| crystal | symmetry | system | method | remark | result |
|---|---|---|---|---|---|
| Ti2Ag | Cmcm | - | r²SCAN | - | net spin moment 0.35 Bohr magnetons per atom |
| Co4Ga3Sn | R-3m | - | HSE | doubtful | heat of formation -0.06 eV atom⁻¹ |
| C12H10Cl2HgN2O4 | P-1, no. 2 | -1.5% biaxial strain in the (001) plane | PET-OMat-S+D3(BJ) (machine-learned potential) | - | strain energy 0.357 meV per atom; average in-plane stress (tensile positive) -0.330 GPa |
| Al7Cu4Co | Cmm2, no. 35 | at 4 GPa | MACE-MPA-0 (machine-learned potential) | - | atomic volume 13.7 A^3/atom |
| NbHf2ScO8 | I-4m2, no. 119 | on the lattice of AlHf2NbO8 | LMBJ | - | conduction-band effective mass 1.46 m_e |
| WIr4 | I4/m | - | r²SCAN | - | calculated density 21.86 g cm⁻³; mean distance to the closest neighbouring atom 2.702 Å; unit-cell parameter a 6.110 Å; unit-cell parameter c 3.877 Å; average of the 12 shortest interatomic distances from the Ir site 2.738 Å |
| SbS2H | R3m, no. 160 | - | DFT-LDA | - | mean density of states in a window of roughly ±0.2 eV centred on EF 0.651 states/eV per atom; mean Fermi speed 4.506 10⁵ m/s |
| ZrHf2GeO8 | Pm, no. 6 | - | GGA-PBEsol | - | heat of formation -2.98 eV atom⁻¹ |